{"formula": "hcp Ni", "sg": "P63/mmc", "case": "Ir substituting for Ni, 2.78% Ir", "xc": "DFT-PBEsol", "DOS near EF (about ±0.4 eV) [states/eV per atom]": 1.612, "degree of spin polarisation around EF [%]": -66.30, "net spin magnetic moment per cell [μB]": 23.54, "highest spin magnetic moment among all atomic sites [μB]": 0.700}
{"formula": "(10-11) trigonal Co4Fe surface", "sg": "P-3m1", "case": "8.5-Å-thick slab", "xc": "DFT-HSE06", "work function [eV]": 4.50}
{"formula": "hexagonal Laves phase TaV2", "xc": "DFT-r2SCAN", "cell length a [angstrom]": 5.068, "unit-cell edge length c [angstrom]": 8.043}
{"formula": "(110) tetragonal Al3Co2Zn surface", "sg": "P4/mmm", "case": "4.0-Å-thick slab", "xc": "DFT-HSE06", "computed energy gap [eV]": 0.00}